Computed values

When methanethiol adsorbed on clean Ru(0001) (1.01 nm² cell, gas at 10 Pa) is calculated with transition-state theory on optB88-vdW//r2SCAN+rVV10 (remark: not checked against measurements), the log10 of the equilibrium fractional coverage by the intact molecule, ignoring reactions (250 °C) is -0.1.
We ran transition-state theory on optB88-vdW//r2SCAN+rVV10 on tricarbonyl(cycloheptatriene)molybdenum adsorbed on a full inhibitor layer of 3-hexyne (bound by hexyne → C6H9* + ½ H2; 3.4 per nm²) on clean W(110) (1.48 nm² cell, gas at 10 Pa) (remark: not checked against measurements; with estimated vibrations) and found that its log10 of the equilibrium fractional coverage by the intact molecule, ignoring reactions (250 °C) is -7.7.
When bis(ethylbenzene)molybdenum adsorbed on amorphous SiO2 with 4.1 OH/nm² (1.45 nm² cell, gas at 10 Pa) is calculated with transition-state theory on HSE06-D3(BJ)//r2SCAN+rVV10 (remark: not checked against measurements; one patch of a glass that a learned potential made; the slab has a lower form), the log10 of the equilibrium fractional coverage by the intact molecule, ignoring reactions (250 °C) is -3.0.
We ran transition-state theory on r2SCAN+rVV10 on TiCl4 adsorbed on amorphous Al2O3 with 7.2 OH per nm² (1.11 nm² cell, gas at 10 Pa) (remark: not checked against measurements; one patch of a glass that a learned potential made; the slab has a lower form) and found that its log10 of the equilibrium fractional coverage by the intact molecule, ignoring reactions (250 °C) is -0.1.
When tetrakis(dimethylamido)molybdenum adsorbed on a full inhibitor layer of aniline (bound by aniline → C6H6N* + ½ H2; 2.6 per nm²), less one molecule per cell, on clean Mo(110) (1.54 nm² cell, gas at 10 Pa) is calculated with transition-state theory on optB88-vdW//r2SCAN+rVV10 (remark: not checked against measurements; its electronic state is in doubt; with estimated vibrations), the log10 of the equilibrium fractional coverage by the intact molecule, ignoring reactions (250 °C) is -5.0.
We ran transition-state theory on HSE06-D3(BJ)//r2SCAN+rVV10 on bis(cyclopentadienyl)ruthenium adsorbed on β-Si3N4(0001) with 6.0 OH and 6.0 NH per nm² (1.50 nm² cell, gas at 10 Pa) (remark: not checked against measurements; the slab has a lower form) and found that its log10 of the equilibrium fractional coverage by the intact molecule, ignoring reactions (250 °C) is -6.9.
We ran transition-state theory on r2SCAN+rVV10 on H2 adsorbed on a full inhibitor layer of pyrrole (bound by pyrrole → C4H4N* + ½ H2; 4.0 per nm²) on clean Cu(111) (1.48 nm² cell, gas at 10 Pa) (remark: this method missed its lab check on layers' densities and losses) and found that its log10 of the equilibrium fractional coverage by the intact molecule, ignoring reactions (250 °C) is -7.1.
When tetrakis(dimethylamido)hafnium adsorbed on a full inhibitor layer of 3-hexyne (bound by hexyne → C6H9* + ½ H2; 2.8 per nm²) on clean (100) surface of TiN (1.78 nm² cell, gas at 10 Pa) is calculated with transition-state theory on rev-vdW-DF2//r2SCAN+rVV10 (remark: not checked against measurements; its electronic state is in doubt; with estimated vibrations), the log10 of the equilibrium fractional coverage by the intact molecule, ignoring reactions (250 °C) is -10.3.
When HfCl4 adsorbed on a full inhibitor layer of (dimethylamino)trimethylsilane (bound by SiMe3(NMe2) + H* → SiC3H9* + C2H7N; 2.5 per nm²) on amorphous HfO2 with 6.7 OH/nm² (1.19 nm² cell, gas at 10 Pa) is calculated with transition-state theory on r2SCAN+rVV10 (remark: not checked against measurements; one patch of a glass that a learned potential made; with estimated vibrations), the log10 of the equilibrium fractional coverage by the intact molecule, ignoring reactions (250 °C) is -2.7.
When bis(tert-butylimido)bis(dimethylamido)molybdenum adsorbed on hydroxylated m-ZrO2(-111) slab carrying 4.5 bridging OH per nm² (1.33 nm² cell, gas at 10 Pa) is calculated with transition-state theory on HSE06-D3(BJ)//r2SCAN+rVV10 (remark: not checked against measurements; includes a rearrangement of the surface), the log10 of the equilibrium fractional coverage by the intact molecule, ignoring reactions (250 °C) is 0.0.